First-principles data

With r2SCAN+rVV10, we obtain for GeO (Imm2, no. 44) (under 1 GPa) a unit cell dimension a of 2.950 Å, a cell parameter along the b axis of 12.44 Å, a lattice parameter c of 3.987 Å, a crystallographic density Dx of 4.024 g cm⁻³, a mean nearest-neighbour distance of 1.933 Å and a minimum first-shell distance around O of 1.933 Å.
With HSE06 hybrid DFT, we obtain for MgHgZnCdTe₄ (Cm, no. 8) a unit cell dimension a of 16.85 Å, a cell parameter along the b axis of 4.542 Å, a lattice parameter c of 7.884 Å, a crystallographic density Dx of 5.685 g cm⁻³, a mean nearest-neighbour distance of 2.748 Å and an angle between the a and c axes of the conventional cell of 117.9 degrees.